With optB88-vdW//rev-vdW-DF2, we obtain for splitting of chemisorbed AlH(CH3)2Cl into adsorbed Al(CH3)2Cl and a hydrogen adatom on Al-terminated θ-CuAl2(001) (remark: this method puts whole depositions too far uphill; an adsorbate has partly split) a reaction energy (each species adsorbed separately) of 0.19 eV.